Simulation summary

We ran r2SCAN + one-dimensional multiphonon theory with HSE06 coupling on C on O's site in HfO2 (Pca21) (on the O site with 4 Hf neighbours at a mean 2.18 Å, net spin 1 μB at charge -1 and 0 μB at charge -2) (remark: from an extrapolated curve; other routes probably dominate; such values missed their lab check badly, and real capture can be far faster) and found that its direct nonradiative multiphonon hole capture cross section at room temperature, initial charge state -2 is 2e-19 cm². We ran harmonic transition-state theory on r2SCAN+rVV10//rev-vdW-DF2 on Ru(C2H5)Cp(CO)2_ads → Ru(C2H4)Cp(CO)2_ads + H_ads on Ru(10-15) precovered with 8.9 nm⁻² NH (1.69 nm² cell) (remark: the same calculation in rev-vdW-DF2 missed its lab check on clean surfaces' barriers; may be too fast, as any rise to the separated fragments isn't counted) and found that its log10 of the forward rate constant in s⁻¹ at 200 °C is 5.8, its log10 of the forward rate constant in s⁻¹ at 300 °C is 7.0, its log10 of the forward rate constant in s⁻¹ at 400 °C is 7.8 and its log10(reaction probability per collision from the gas) at 300 °C, site blocking by the layer ignored is 0.0. When the reaction O-H* + O-B(OH)2* → (O)2B(OH)* + H2O (condensation; following O-H* + BCl3 → O-BCl2* + HCl and then O-BCl2* + H2O → O-BCl(OH)* + HCl and then O-BCl(OH)* + H2O → O-B(OH)2* + HCl; the grafted B is bonded to one O of the surface) on amorphous SiO2 with 4.1 OH/nm² (1.45 nm² cell) is calculated with HSE06-D3(BJ)//r2SCAN+rVV10 (remark: not checked against measurements; one patch of a glass that a learned potential made), the ΔE to the non-interacting products (reaction energy) is 0.21 eV, the energy of reaction to the separated products, best of the sites examined is 0.07 eV, the ΔE_rxn (adsorbed products, before desorption) is -0.18 eV and the energy cost of desorbing the gaseous product from the surface is 0.39 eV.